{"compound": "monoclinic HfO2(001) on amorphous SiO2", "system": "Hf atom (bonded to 5 O at 1.95 to 2.12 Å; 2.1 Å from the defect's centre; 1.7 Å into the monoclinic HfO2 from the interface) at an O vacancy (charge +2; 3.5 Å into the monoclinic HfO2 from the interface) in a stack", "method": "r2SCAN ΔSCF on HSE06 geometries", "remark": "atoms' shifts narrowly missed their lab check; one small model of the interface; atoms move off their sites; the defect has rebonded away from its first site; the frozen core made Hf's shifts 21% too large in test molecules", "Hf 4f chemical shift relative to the same atom in the absence of the defect [eV]": 1.41}
{"compound": "A-type La₂O₃", "system": "Ti substituting for La, net spin moment: 1 μB for charge 0, 0 μB for charge -1, metastable defect configuration for charge 0", "method": "HISS", "remark": "the spin is unsure; a lower electronic state was found; such values missed their lab check", "ΔE_rel at q = 0, initial geometry q = -1 [eV]": 1.27, "ΔE_rel at q = -1, initial geometry q = 0 [eV]": 1.66}
{"compound": "bare Cu(100)", "system": "surface Cu atom (bonded to 8 Cu, and to Si of the adsorbate; level with the adsorbate-free surface's top heavy atom) beside reacted SiHCl3 (split into Cl2HSi (on Cu) and Cl (on Cu)), coverage 0.99 per nm²", "method": "r2SCAN on r2SCAN+rVV10 geometries", "remark": "other products may be lower", "initial-state Bader charge of Cu (no core hole) [e]": -0.04, "final-state Bader charge of Cu, including the core-hole charge [e]": 0.45}
{"compound": "3C-SiC", "space_group": "F-43m, No. 216", "system": "Mn substituting for Si, 3C polytype, charge 0, spin 3/2, about Cs symmetry, nucleus: C with 3 Si at 1.85 to 1.89 Å and 1 Mn at 1.97 Å, 1.97 Å from the atom with the most spin", "method": "r2SCAN on HSE06 geometries", "remark": "in a test radical the isotropic part was over 25% off the all-electron value", "carbon-13 contact hyperfine coupling [MHz]": -12.3, "dipolar ¹³C hyperfine coupling constant T (A∥ = a_iso + 2T) [MHz]": -2.12}
{"compound": "atomic sulfur incorporated interstitially just below the (110)-oriented Rh surface", "system": "S: 1.6 at./nm², strongest-binding site ≤ 2.15 Å deep", "method": "rev-vdW-DF2", "remark": "this method missed its lab check on pure metals; a host atom moved far off its site", "absorption energy E_abs (S from gaseous H₂S minus H₂, negative values exothermic) [eV]": 0.84, "energy relative to the adsorbed state S* [eV]": 3.32}
{"compound": "CoSi₂", "space_group": "Fm-3m, No. 225", "system": "Cd diffusing by the vacancy mechanism, replacing silicon, with a silicon-site vacancy as its partner", "method": "RPBE on r2SCAN geometries", "remark": "the same calculation in r2SCAN missed its lab check; a structure wasn't relaxed in its final electronic state", "activation energy for diffusion with a frozen-in vacancy concentration [eV]": 0.77}
{"compound": "InAlP₂ in the P-4m2 structure with 12.5% Cd occupancy of the In sublattice (1.4×10²¹ cm⁻³)", "system": "atomically ordered alloy, neutral dopants on a regular lattice, r2SCAN cell of the dopant-free crystal", "method": "r2SCAN meta-GGA", "remark": "the same calculation in HSE06 missed its lab check", "relative SOC shift of the hole optical mass in the pristine crystal under equivalent rigid-band hole doping [%]": 4}
{"compound": "amorphous Ga-Zn oxide (Ga:Zn = 1:1)", "system": "Zn atom (with a share of the trapped electrons; neighbours O at 1.92, 2.04 and 2.37 Å; nearest metal Ga at 2.51 Å; 3.38 Å from the defect) at interstitial H (charge -1; as a hydroxyl; nearest metals Zn at 2.5 Å, Ga at 2.5 Å, Zn at 2.5 Å, Ga at 2.6 Å and Ga at 3.0 Å)", "method": "HSE06 ΔSCF on r2SCAN geometries", "remark": "not checked against measurements; a learned potential made the glass; metals trap two of the electrons; includes a lasting rearrangement of the glass; without the cell's charged background, about 0.2 eV higher per unit of positive charge", "Zn 2p binding energy relative to the average for zinc in the defect-free film [eV]": -0.09}